Q: What does r2SCAN with the gap of HSE06, with independent particles give for Gd1 K1 Na1 S4 Sc1 (P2/m)?
A: The film's extinction coefficient k at 193 nm is 1.17 and the film's refractive index n at 193 nm is 2.22.

Q: What does r2SCAN, with independent particles give for Ni3 Rh8 (C2/m)?
A: The film's extinction coefficient k at 193 nm is 1.98 and the film's refractive index n at 193 nm is 0.87.

Task: estimate the r2SCAN+rVV10 with the gap of HSE06, with independent particles result for CaZn3Sb8O16 (P2).
Answer: film's extinction coefficient k at 193 nm 1.23 and film's refractive index n at 193 nm 1.97

Q: What does r2SCAN, with independent particles give for Au6 O30 Pd19 Pt2 (Immm)?
A: The film's extinction coefficient k at 193 nm is 1.53 and the film's refractive index n at 193 nm is 2.01.

Q: What does r2SCAN+rVV10, with independent particles give for half-Heusler HfIrBi (F-43m)?
A: The film's extinction coefficient k at 193 nm is 3.20, the film's refractive index n at 193 nm is 2.04 and the thickness for an optical density of 3 at 193 nm is 32 nm.

Task: estimate the r2SCAN, with independent particles result for B4 Re1 Sc1 (Pbam).
Answer: film's extinction coefficient k at 193 nm 1.82, film's refractive index n at 193 nm 2.08 and thickness for an optical density of 3 at 193 nm 58 nm

Q: What does r2SCAN, with independent particles give for Cu1 O2 Pd1 (Pmmm)?
A: The film's extinction coefficient k at 193 nm is 1.68, the film's refractive index n at 193 nm is 2.00 and the thickness for an optical density of 3 at 193 nm is 63 nm.

Q: What does r2SCAN with the gap of HSE06, with independent particles give for Rb3 S3 Sc1 Se3 Y2 (C2/m)?
A: The film's extinction coefficient k at 193 nm is 1.19 and the film's refractive index n at 193 nm is 2.28.

Task: estimate the r2SCAN+U with the gap of HSE06, with independent particles result for Cu3 Hf1 Li1 O6 Ti1 (C2).
Answer: film's extinction coefficient k at 193 nm 1.27 and film's refractive index n at 193 nm 2.05

Q: What does r2SCAN, with independent particles give for Co2 Ga1 La1 (Pmma)?
A: The film's extinction coefficient k at 193 nm is 1.84, the film's refractive index n at 193 nm is 1.15 and the thickness for an optical density of 3 at 193 nm is 61 nm.

Q: What does r2SCAN+rVV10 with the gap of HSE06, with independent particles give for O4 Sb2 Zn1 (P2_1/c)?
A: The film's extinction coefficient k at 193 nm is 1.24 and the film's refractive index n at 193 nm is 2.15.

Q: What does r2SCAN+rVV10 with the gap of HSE06, with independent particles give for Ba2 O1 Se1 (Pnma)?
A: The film's extinction coefficient k at 193 nm is 1.22 and the film's refractive index n at 193 nm is 2.18.

Q: What does r2SCAN, with independent particles give for In1 N1 (P6_3mc)?
A: The film's extinction coefficient k at 193 nm is 1.20 and the film's refractive index n at 193 nm is 2.07.

Task: estimate the r2SCAN, with independent particles result for Pd17Ga5Th10O18 (I4/mmm).
Answer: film's extinction coefficient k at 193 nm 1.09 and film's refractive index n at 193 nm 2.25

Q: What does r2SCAN, with independent particles give for B1 Ir3 La1 Si1 (P-6m2)?
A: The film's extinction coefficient k at 193 nm is 1.84, the film's refractive index n at 193 nm is 2.45 and the thickness for an optical density of 3 at 193 nm is 56 nm.

Q: What does r2SCAN+rVV10 with the gap of HSE06, with independent particles give for Se3 Sn4 Te1 (Pm)?
A: The film's extinction coefficient k at 193 nm is 2.25 and the film's refractive index n at 193 nm is 1.02.

Task: estimate the r2SCAN+U with the gap of HSE06, with independent particles result for Cd1 O6 V2 (C2/m).
Answer: film's extinction coefficient k at 193 nm 1.13 and film's refractive index n at 193 nm 2.47

Q: What does r2SCAN, with independent particles give for Y2AsBr2 (R-3m)?
A: The film's extinction coefficient k at 193 nm is 1.36 and the film's refractive index n at 193 nm is 2.05.

Q: What does r2SCAN+rVV10, with independent particles give for Ga1 Ir2 Sc1 (Fm-3m)?
A: The film's extinction coefficient k at 193 nm is 2.42, the film's refractive index n at 193 nm is 1.76 and the thickness for an optical density of 3 at 193 nm is 44 nm.

Task: estimate the r2SCAN+rVV10 with the gap of HSE06, with independent particles result for wurtzite-derived CdSnN2.
Answer: film's extinction coefficient k at 193 nm 1.07 and film's refractive index n at 193 nm 2.17

Q: What does r2SCAN+rVV10, with independent particles give for Al1 B2 W2 (P4/mbm)?
A: The film's extinction coefficient k at 193 nm is 1.96, the film's refractive index n at 193 nm is 2.47 and the thickness for an optical density of 3 at 193 nm is 53 nm.

Q: What does r2SCAN with the gap of HSE06, with independent particles give for Bi2 O4 Sr1 (C2/m)?
A: The film's extinction coefficient k at 193 nm is 0.97 and the film's refractive index n at 193 nm is 2.10.

Task: estimate the r2SCAN, with independent particles result for BaGdO3 (R-3c).
Answer: film's extinction coefficient k at 193 nm 0.53, film's refractive index n at 193 nm 2.48 and thickness for an optical density of 3 at 193 nm 193 nm